When P4/nmm NdOBr(001) on F-43m InP(110) is calculated with r2SCAN+rVV10 with HSE06 band edges (remark: 4f levels left out), the valence offset (film less substrate) is -2.38 eV and the conduction offset (film less substrate) is 1.73 eV.